| Formula | Symmetry | Case | Method | Remark | γ_surf [J m-2] |
|---|---|---|---|---|---|
| SrAuP | I-4m2 | (100)-oriented surface, t_film = 8.6 Å | r2SCAN+SOC | doubtful: it includes the strain energy of another functional's geometry | 0.99 |